DFT results

[r2SCAN on HSE06 geometries] argutite (germanium(IV) oxide), point defect Mn_Ge, charge 0, spin 3/2, about D2h symmetry, nucleus: Ge with 6 O at 1.87 to 1.91 Å, 3.43 Å from the atom with the most spin, mean of 4 alike (remark: the isotropic part lacks core polarization): ⁷³Ge isotropic HF parameter a = -0.94 MHz, anisotropic ⁷³Ge hyperfine coupling constant b (A∥ = a + 2b) = -0.09 MHz
[PBEsol on HSE06 geometries] germanium (Ge), (H_i + Si_Ge) complex, at the measured lattice, charge 0, spin 1/2, about C3v symmetry, nucleus: Ge with 4 Ge at 2.44 to 2.45 Å, 8.41 Å from the atom with the most spin, mean of 3 alike (remark: this charge is never the stable one; probably depends on the cell's size; the isotropic part lacks core polarization): ⁷³Ge isotropic HF parameter a = -13.0 MHz, anisotropic ⁷³Ge hyperfine coupling constant b (A∥ = a + 2b) = -0.11 MHz